CdGaICl4 [C2/m] by r2SCAN+rVV10 => calculated smallest direct band-gap energy E<sub>g</sub>,dir 2.65 eV, calculated electronic band gap E<sub>g</sub> with SOC included 2.59 eV
YbIr [Pm-3m] by r2SCAN => bulk modulus K 135 GPa